| compound | case | functional | remark | result |
|---|---|---|---|---|
| α-cristobalite SiO2(101) surface with 4.9 single silanol groups per nm² | O atom (bonded to C and Hf; one of 4 alike) of intact adsorbed Hf(OiPr)4, coverage = 0.61/nm2 | r2SCAN ΔSCF on r2SCAN+rVV10 geometries | not checked against measurements; at best metastable, as a reacted form is lower | core-level O 1s binding-energy shift (relative to O bonded to C and Hf in gaseous Hf(OiPr)4) -0.21 eV; initial-state part of the O 1s shift (relative to O bonded to C and Hf in gaseous Hf(OiPr)4) 0.35 eV; final-state (screening) part of the O 1s shift (relative to O bonded to C and Hf in gaseous Hf(OiPr)4) -0.56 eV |
| InGaZnO4 in a low-density amorphous state at 5.53 g/cm³ | O atom (neighbours Ga at 1.89 Å (which has 4 O), Zn at 1.95 Å (4 O), In at 2.18 Å (5 O), Zn at 2.21 Å (4 O); 2.48 Å from the defect) at an O vacancy holding one H (charge +1; as H on metal; the missing O was bonded to 1 Ga and 2 Zn; nearest metals Zn at 2.1 Å, Ga at 2.2 Å, Zn at 2.5 Å, Zn at 3.3 Å and Ga at 3.8 Å) | HSE06 ΔSCF on r2SCAN geometries | not checked against measurements; a learned potential made the glass; includes a lasting rearrangement of the glass; without the cell's charged background, about 0.2 eV higher per unit of positive charge | ΔE_B(O 1s) with respect to the pristine-film O average 0.67 eV |
| amorphous HfO2 on monolayer MoS2 | O atom (bonded to 4 Hf at 2.06 to 2.44 Å; 4.2 Å from the defect's centre; 4.0 Å into the amorphous HfO2 from the interface) at an O vacancy (charge +2; 6.1 Å into the amorphous HfO2 from the interface) in a stack | r2SCAN ΔSCF on HSE06+D3(BJ) geometries | atoms' shifts narrowly missed their lab check; one small model of the interface; includes a wider rearrangement of the stack | O 1s binding energy shift with respect to the same atom without the defect 0.86 eV |
| HfO2(-111) (monoclinic, hydroxylated, 2.3 terminal OH nm⁻² + 2.3 bridging OH nm⁻²) | O atom (in C9H17HfN2O3; bonded to 2 O) of the adsorbed product of the step O-Hf(C5H5)(NMe2)2* + O3 → O-Hf(NMe2)2(C5H5O3)* (earlier: HfCp(NMe2)3 binds at O-H and loses NMe2 as HNMe2), coverage = 0.76/nm2 | HSE06 ΔSCF on r2SCAN+rVV10 geometries | not checked against measurements; the product may have lower forms; less sure, as electrons probably drifted into a level that the hole pulls down | core-level O 1s binding-energy shift (relative to O bonded to 2 O in gaseous O3) -7.78 eV |